Calculated properties

Ti–O bond cleavage in Ti(OH)2F-OTi(OH)3 (a cluster model of TiO2) by HF2⁻ in aqueous solution, 3 further explicit waters, etchant at 1 mol/L, a path on which the metal first binds the new group | PBE0-D3(BJ)/SMD//B3LYP-D4 (remark: this method missed its lab check; includes the metal's uptake of water; the metal may hold too few waters; forms with a further bridge, which can be much lower, were left out) | Gibbs energy of the reactant complex relative to the separated reactants (25 °C): -2.6 kJ/mol | Gibbs energy of the first transition state relative to the separated reactants (Ti-F forms and H transfer, 25 °C): 8.3 kJ/mol | Gibbs energy of the first intermediate relative to the separated reactants (with the bond whole and a new group other than water on the metal, 25 °C): -38.5 kJ/mol | Gibbs energy of the second transition state relative to the separated reactants (Ti-F forms, 25 °C): -7.4 kJ/mol | Gibbs energy of the second intermediate relative to the separated reactants (with the bond whole and a new group other than water on the metal, 25 °C): -56.6 kJ/mol | Gibbs energy of the third transition state relative to the separated reactants (Ti-O breaks, 25 °C): -1.2 kJ/mol
Al(CH3)3 on Al-terminated Al3Ti(110) | detailed balance with unit sticking on optB88-vdW//rev-vdW-DF2 (remark: the same calculation in rev-vdW-DF2 missed its lab check on binding energies; some starts fell apart, so it may be short-lived) | log10 of the desorption rate constant in s⁻¹ (200 °C): 9.4 | log10 of the desorption rate constant in s⁻¹ (300 °C): 10.8 | log10 of the desorption rate constant in s⁻¹ (400 °C): 11.9
gas-phase dissociation Ta(NEt)H3 → TaH3 + NEt | B2GP-PLYP-D3(BJ)//ωB97X-D3(BJ) (remark: not checked against measurements) | bond dissociation energy at 0 K: 6.88 eV
wurtzite gallium mononitride in P63mc, N-site Si, net spin 1 μB at charge +2 and 2 μB at charge +1, in a metastable form at charge +1 | HSE06 (remark: it has rearranged away from the named sites; one charge is never the lowest (negative U); the same atoms are lower as another defect; from an extrapolated curve; such barriers missed their lab check, and real ones can be far lower) | classical capture barrier from the configuration-coordinate curves (electron capture at charge +2): 0.00 eV
CH3N(CH3)CH2CN(CH2)CH3 on Si-terminated NiSi2(111) | r2SCAN+rVV10//rev-vdW-DF2 (remark: the same calculation in rev-vdW-DF2 missed its lab check) | formation energy (against CH4(g), NH3(g) and H2(g)): 5.87 eV
rutile TiO2 with 1 Zn for Ti and 2 interstitial H in 8 formula units, lowest arrangement found, stress-free, space group Cm, the ideal rutile cell's axes a ≤ b | PBEsol (remark: the same calculation in r2SCAN+rVV10 missed its lab check; undoped rutile TiO2 comes out much too soft) | soft-mode frequency along a: 208 cm-1 | soft-mode frequency along b: 218 cm-1 | soft-mode frequency along c: 108 cm-1 | soft-mode share of the ionic permittivity along a: 0.53 | soft-mode share of the ionic permittivity along b: 0.26 | soft-mode share of the ionic permittivity along c: 0.30
aluminium in Fm-3m, decohesion at a (111) layer of interstitial carbon atoms, 3.63 C per nm² or 1 per 4 primitive cells of the plane, neutral cell, cut between atomic planes 2.30 Å apart | r2SCAN | traction (at a rigid opening of 0.25 Å): 11.1 GPa | traction (at a rigid opening of 0.45 Å): 14.4 GPa | traction (at a rigid opening of 0.55 Å): 14.7 GPa | traction (at a rigid opening of 0.65 Å): 14.6 GPa | traction (at a rigid opening of 0.9 Å): 13.0 GPa | traction (at a rigid opening of 1.4 Å): 7.86 GPa
amorphous InGaZnO4 (a-InGaZnO4), O atom (neighbours Zn at 1.92 Å (which has 4 O), In at 2.09 Å (5 O), In at 2.13 Å (5 O); 2.6 Å from the defect) at an O vacancy (charge +1; the missing O was bonded to 2 In, 1 Ga and 1 Zn; nearest metals In at 1.8 Å, In at 2.1 Å, Ga at 2.1 Å, Zn at 2.7 Å and In at 3.1 Å) | LAK on r2SCAN geometries (remark: not checked against measurements; a learned potential made the glass) | isotropic ¹⁷O hyperfine coupling: -81.0 MHz | principal ¹⁷O hyperfine value (smallest in size): -72.0 MHz | principal ¹⁷O hyperfine value (middle in size): -72.0 MHz | principal ¹⁷O hyperfine value (largest in size): -100 MHz